PBEsol predicts that Zn4SeS2Te (Cm) has a mean electron effective mass of 0.13 m_e. PBEsol predicts that InCu2Bi (Pm) (at 8 GPa) has a lowest optical phonon at the zone centre (negative if imaginary) of 83.03 cm⁻¹.